Relaxed structures from a DFT study of F on O's site next to Si on Hf's site in HfSiO4 (I41/amd)

They can include metastable forms, forms that only their symmetry keeps from distorting, and reference structures, such as a clean host or a free molecule. Many lattices were held, and may come from another functional. Learned potentials proposed many of the starting structures, and made any amorphous part.

A supercell with the defect (1 F, 29 Hf, 119 O and 31 Si atoms, net moment 1 μB), relaxed in HSE06:
180
Lattice="9.8718 3.2906 8.9562 3.2906 -9.8718 -8.9562 -3.2906 9.8718 -8.9562" pbc="T T T"
O -0.021 0.433 -16.742
Si 0.093 1.65 -15.678
O 1.207 -1.619 -15.264
O 1.353 1.684 -14.702
Hf 3.336 1.64 -14.264
O 3.283 -0.404 -13.76
O -0.172 3.648 -13.124
Si -0.492 1.952 -12.944
Si 3.29 -1.631 -12.688
O 2.081 -4.94 -12.278
O 4.52 1.637 -12.294
F 2.148 1.639 -12.143
O 2.093 -1.636 -11.595
O 4.513 -1.64 -11.615
Si 3.29 -4.942 -11.196
Si 3.418 1.639 -11.13
Hf -0.017 4.902 -11.147
O 6.579 0.436 -10.785
O 6.576 2.861 -10.787
O -0.046 2.916 -10.694
O -0.007 0.32 -10.575
O 3.293 -6.155 -10.116
O 3.304 -3.734 -10.111
O 3.331 0.42 -10.093
O 3.333 2.864 -10.101
Hf 3.291 -8.231 -9.706
Hf 3.281 -1.668 -9.698
Si 0.005 1.646 -9.705
Si 6.583 1.65 -9.703
Hf 3.286 4.945 -9.699
O 1.248 -1.702 -9.258
O 5.368 -1.657 -9.294
O 5.363 4.936 -9.291
O -1.223 4.978 -9.268
O 1.216 4.962 -9.272
O 5.378 -4.946 -8.611
O 7.796 1.648 -8.624
O 1.23 1.685 -8.604
O 5.372 1.651 -8.616
O -1.212 8.229 -8.618
Hf 3.286 -4.947 -8.218
Si 6.578 -1.655 -8.21
Hf 3.281 1.638 -8.174
Si -0.003 4.947 -8.196
Si 6.585 4.94 -8.225
O 3.278 -7.017 -7.81
O 3.322 -2.881 -7.786
O 3.298 -0.443 -7.783
O 3.283 3.725 -7.793
O 3.287 6.154 -7.796
O 6.577 -2.869 -7.128
O 6.576 -0.441 -7.129
O 0.004 3.737 -7.115
O 6.596 3.735 -7.126
O 6.578 6.146 -7.131
O -0.003 6.159 -7.113
Hf 6.586 -4.941 -6.718
Si 3.302 -1.663 -6.712
Hf 0.002 1.65 -6.728
Hf 6.595 1.633 -6.724
Si 3.263 4.94 -6.721
Hf -0.011 8.225 -6.716
O 4.496 -5.005 -6.283
O 2.062 -4.936 -6.325
O 2.085 1.637 -6.295
O 8.658 1.638 -6.322
O 4.511 1.651 -6.296
O 2.071 8.229 -6.302
O 4.499 8.224 -6.308
O 2.09 -1.675 -5.628
O 4.51 -1.666 -5.625
O 8.649 -1.663 -5.642
O 2.068 4.941 -5.626
O 4.484 4.935 -5.641
O 8.727 5.006 -5.598
Hf 6.504 4.94 -5.275
Si 3.258 -4.966 -5.235
Hf 6.585 -1.654 -5.22
Si 3.297 1.636 -5.214
Si 9.861 1.661 -5.21
Hf -0.014 4.939 -5.22
Si 3.287 8.226 -5.224
O 6.576 -6.184 -4.801
O 6.567 -3.746 -4.815
O 0.007 0.429 -4.813
O 6.582 0.438 -4.826
O 0.006 2.86 -4.811
O 6.603 2.879 -4.815
O -0.004 7.028 -4.813
O 6.572 7.013 -4.823
O 9.886 0.395 -4.189
O 3.299 -3.786 -4.13
O 9.865 -3.723 -4.136
O 3.295 0.417 -4.14
O 9.8 2.832 -4.114
O 3.292 2.857 -4.141
O 3.294 7.009 -4.144
O 3.296 9.442 -4.146
Si 6.568 -4.958 -3.731
Hf 3.294 -1.673 -3.728
Hf 9.87 -1.624 -3.726
Si 0.004 1.644 -3.734
Si 6.586 1.651 -3.743
Hf 3.276 4.934 -3.719
Si 6.573 8.227 -3.733
O 7.801 5.048 -3.383
O 1.22 -1.652 -3.318
O 5.365 -1.658 -3.321
O 7.786 -1.651 -3.327
O 1.215 4.936 -3.317
O 5.393 4.932 -3.338
O 5.347 -4.984 -2.655
O 5.363 1.655 -2.675
O 5.36 8.226 -2.653
O 7.781 -4.939 -2.649
O 1.216 1.643 -2.648
O 7.779 1.62 -2.645
O 7.782 8.227 -2.643
Hf 9.871 1.728 -2.273
Hf 9.869 -4.924 -2.248
Si 6.579 -1.65 -2.24
Hf 3.299 1.635 -2.245
Si 6.596 4.961 -2.247
Hf 3.287 8.228 -2.237
O 3.288 -2.866 -1.829
O 9.865 -2.856 -1.822
O 3.293 -0.44 -1.829
O 9.87 -0.423 -1.849
O 3.293 3.723 -1.83
O 3.293 6.144 -1.831
O 6.581 -2.866 -1.162
O 6.567 -0.44 -1.158
O 6.64 3.733 -1.198
O 6.597 6.163 -1.17
O 6.578 10.306 -1.154
Si 9.868 -1.622 -0.76
Hf 6.612 1.64 -0.768
Si 3.291 -1.653 -0.747
Si 3.299 4.933 -0.743
Hf 6.577 8.238 -0.741
O 4.523 1.645 -0.373
O 11.084 -4.935 -0.347
O 2.085 1.643 -0.327
O 8.648 1.587 -0.311
O 4.502 8.224 -0.334
O 4.504 -1.661 0.334
O 8.657 -1.636 0.332
O 11.081 -1.638 0.326
O 4.523 4.943 0.323
O 8.669 4.968 0.373
Hf 6.575 -1.638 0.745
Si 3.326 1.646 0.72
Si 9.881 1.639 0.737
Hf 6.609 4.941 0.748
Hf 6.583 11.516 0.762
O 6.597 2.864 1.138
O 6.581 0.43 1.155
O 6.578 7.015 1.152
O 6.573 9.441 1.164
O 3.36 0.429 1.799
O 9.875 0.436 1.842
O 3.374 2.864 1.794
O 9.888 2.857 1.821
Hf 9.859 -1.626 2.226
Si 6.609 1.652 2.221
Si 6.577 8.223 2.241
O 5.366 4.935 2.651
O 7.794 4.938 2.659
O 5.4 1.654 3.307
O 7.813 1.652 3.314
O 7.794 8.212 3.315
Hf 9.886 1.649 3.724
Si 6.578 4.941 3.735
O 9.869 -0.432 4.144
O 6.579 3.723 4.813
Hf 6.61 1.649 5.215
O 8.667 1.649 5.638
O 8.66 4.932 6.303
Si 9.88 1.647 6.721
O 9.879 2.86 7.802
